Calculated properties

When Ge4NbTa2Ti3 [Amm2] ((001) biaxial strain, ε = -2%) is calculated with r2SCAN, the D(E) averaged from about 0.2 eV below to about 0.2 eV above E_F is 0.312 states/eV per atom, the E_strain is 13.33 meV per atom and the average in-plane stress (σ_xx + σ_yy)/2 (tensile > 0) is -6.698 GPa. When MoSnV2 [Ama2] is calculated with LAK (remark: doubtful: the average over energy may be far from the value at the Fermi level itself, and can even change the other way), the D(E) averaged from about 0.2 eV below to about 0.2 eV above E_F is 0.441 states/eV per atom. We ran PBEsol on Al2Ni3PdTi2 [P3m1] (under uniaxial strain of +1% in the [1-100] direction) and found that its D(E) averaged from about 0.2 eV below to about 0.2 eV above E_F is 0.712 states/eV per atom, its E_strain is 0.802 meV per atom and its σ (uniaxial, tension positive) is 1.952 GPa. We ran r2SCAN on NiPt2Si3 [R3m] ((11-20) biaxial strain, ε = -1%) and found that its D(E) averaged from about 0.2 eV below to about 0.2 eV above E_F is 0.376 states/eV per atom, its E_strain is 1.589 meV per atom and its average in-plane stress (σ_xx + σ_yy)/2 (tensile > 0) is -1.712 GPa.